Simulation summary

[DFT-r2SCAN] Cu2Nb7TcO20F (Cm): E_f = -2.50 eV atom⁻¹
[DFT-r2SCAN] Ce8ON7 (Fm-3m, #225), ISPIN = 1: cell volume per atom = 15.9 Å³/atom
[r2SCAN+rVV10] Sn3Sb2SeI4 (R3m, #160), (0001) face: surface energy σ = 0.11 J m⁻²
[DFT-r2SCAN] Lu4Ge3 (I-43d, #220), (321) face: surface energy σ = 1.43 J m⁻²
[DFT-r2SCAN] ZrPd3 (P6_3/mmc, #194), (10-10) face: surface energy σ = 1.72 J m⁻²
[HSEsol] Mg8Cd7Zn16SnTe32 (P-42m, #111): cell volume per atom = 30.9 Å³/atom
[DFT-r2SCAN] MnP-type NiGe: shear modulus = 70 GPa, modulus of elasticity in tension = 182 GPa
[r2SCAN+rVV10] Zn13Al3 (P-6m2, #187): cell volume per atom = 14.6 Å³/atom